Calculated properties

compound  system  theory  remark  result
perovskite BaTiO3 with 2 La for Ba and 2 Sc for Ti in 8 formula units  one quasi-random cell, stress-free, space group Cm, pseudocubic axes a ≤ b ≤ c  PBEsol on r2SCAN+rVV10 geometries  not checked against measurements  average Born effective charge of Ti along the a axis 5.99 e; ⟨Z*bb⟩ of Ti 5.99 e; average Born effective charge of Ti along the c axis 5.99 e; average Born effective charge of Sc along the a axis 4.80 e; ⟨Z*bb⟩ of Sc 4.80 e; average Born effective charge of Sc along the c axis 4.45 e
CaTiO3 perovskite, 2 Ca replaced by K and 2 Ti replaced by Nb, 8 formula units  single SQS, fully relaxed, space group Cc, pseudocubic a ≤ b ≤ c  PBEsol on r2SCAN+rVV10 geometries  not checked against measurements  average Born effective charge of Ti along the a axis 6.85 e; ⟨Z*bb⟩ of Ti 6.85 e; average Born effective charge of Ti along the c axis 5.83 e; average Born effective charge of Nb along the a axis 7.81 e; ⟨Z*bb⟩ of Nb 7.81 e; average Born effective charge of Nb along the c axis 7.20 e
a (101) superlattice of rutile TiO2 and GeO2  3 and 1 cation planes in turn, stress-free, space group P21/c, the ideal rutile cell's axes  PBEsol on r2SCAN+rVV10 geometries  not checked against measurements  average Born effective charge of Ti along the a axis 5.84 e; ⟨Z*bb⟩ of Ti 6.01 e; average Born effective charge of Ti along the c axis 6.79 e; average Born effective charge of Ge along the a axis 4.60 e; ⟨Z*bb⟩ of Ge 4.49 e; average Born effective charge of Ge along the c axis 5.85 e
perovskite SrTiO3 with 4 Ba for Sr and 4 Zr for Ti in 8 formula units  one quasi-random cell, stress-free, space group P1, pseudocubic axes a ≤ b ≤ c  PBEsol on r2SCAN+rVV10 geometries  not checked against measurements  average Born effective charge of Ti along the a axis 6.10 e; ⟨Z*bb⟩ of Ti 5.89 e; average Born effective charge of Ti along the c axis 5.79 e; average Born effective charge of Zr along the a axis 6.35 e; ⟨Z*bb⟩ of Zr 6.33 e; average Born effective charge of Zr along the c axis 6.24 e
CaTiO3 (perovskite, 8 f.u. cell, 4 Pb in place of Ca)  single quasirandom supercell, fully relaxed at zero pressure, P42mc phase, pseudocubic lattice parameters a ≤ b ≤ c  PBEsol on r2SCAN+rVV10 geometries  not checked against measurements; functionals give different forms of the perovskite cell; one mode may be slightly unstable  average Born effective charge of Ti along the a axis 6.17 e; ⟨Z*bb⟩ of Ti 6.17 e; average Born effective charge of Ti along the c axis 4.71 e; average Born effective charge of O along the a axis -3.06 e; ⟨Z*bb⟩ of O -3.06 e; average Born effective charge of O along the c axis -2.62 e